PBEsol+SOC gives a substitutional cobalt impurity at the mercury site in HgTe [P3_221] (8.33% Co doping) (remark: doubtful: the moment doesn't fit the electron count, so bands are partly filled on this k-mesh) a net μ_spin per cell of 2.623 μB, a largest atomic spin magnetic moment of 1.736 μB and a maximum absolute local orbital moment of 0.169 μB.
PBEsol predicts that a substitutional tungsten impurity at the molybdenum site (site 1 of 2) in alpha-NiMoO4 (sublattice concentration 1/4) has a net μ_spin per cell of 8 μB and a largest atomic spin magnetic moment of 1.532 μB.
LDA predicts that a neutral potassium vacancy in K2AgCoH6 [P-3m1] (supercell of 30 atoms) has a net μ_spin per cell of 1 μB and a largest atomic spin magnetic moment of 0.329 μB.
r2SCAN predicts that Ag substituting for Ge (site 3 of 3) in CaGe2O5 [P-1] (1 in 8) has a net μ_spin per cell of 1 μB and a largest atomic spin magnetic moment of 0.576 μB.